compound  symmetry  method  remark  ΔEf [eV atom⁻¹]
CoNi3PbGe  P3m1  DFT (LDA)  doubtful: it includes the strain energy of another functional's geometry  0.0
TiPt2SSe5  P3m1  SCAN  doubtful: it includes the strain energy of another functional's geometry  -0.8
BaSr3Pd  I4mm  OFR2  -  -0.3
W5Te8  C2/m  MACE-MPA-0 (machine-learned potential)  -  0.1
MgTaO3  Cmcm  DFT (r2SCAN)  -  -2.8
SiSeS  Pm  MACE-MPA-0 (machine-learned potential)  doubtful: it includes the strain energy of another functional's geometry  -0.6
In7GaSb5As3  P3m1  SOGGA  -  0.0
TaPd3Rh5  Imm2  hybrid DFT (HSE06)  -  -0.3
Cd2OSe  P4/nmm  TPSS  doubtful: it includes the strain energy of another functional's geometry  -0.7
IrRhNi4Al6  I4mm  PET-OMat-S (machine-learned potential)  -  -0.8
TaZr2TiN2  Amm2  SCAN  -  -1.3
Ta5V2  I4/mmm  PET-OMAD-S (machine-learned potential)  -  0.0